First-principles data

r2SCAN+D3(BJ) predicts that triclinic Hf2TiSe3S3 (#1) (at 3 GPa) has a V/N of 21 Å^3/atom.

r2SCAN meta-GGA predicts that monoclinic Ba2Cu2Cd2S5 (#12) has a mh* (harmonic average over directions) of 0.727 m_e.

DFT (PBEsol) gives SrCdZn2Sn (Imm2) (remark: without LO-TO splitting) a highest optical phonon frequency at Γ of 189 cm-1.

PET-OMAD-S (machine-learned potential) predicts that tetragonal Mg2NaAlTe4 (#121) has a c44 of 13.34 GPa, a Poisson's ratio (Hill) of 0.365, a longitudinal sound velocity vl (polycrystalline) of 3.370 km/s, a polycrystalline shear wave velocity of 1.553 km/s and an elastic-constant Debye temperature TD of 161.4 K.